Calculated properties

[DFT (r2SCAN)] Fe5O8 (space group C2/m): energy of the FM state above the lowest magnetic order (collinear or noncollinear) = 394 meV per magnetic atom